Calculated properties

At the PBE0-D3(BJ)//ωB97X-D3(BJ) level, the gas-phase ion-pair formation e⁻ + BH2(NMe2) → BH(NMe2)⁺ + H⁻ + e⁻ (remark: not checked against measurements) shows a thermodynamic energy threshold E_thr at 0 K of 10.25 eV.